DFT results

r2SCAN with HSE06 band edges + a polaron self-interaction correction gives H on O's site in monoclinic ZrO2 (P21/c) (on the 4e site with 3 Zr + 1 O neighbours at a mean 2.21 Å) (remark: a charge may not be stable; such peaks were too low in GaN; this method missed its lab check on levels) a PL band maximum ħω_max for radiative capture of a VBM hole in charge state 0 of 3.85 eV.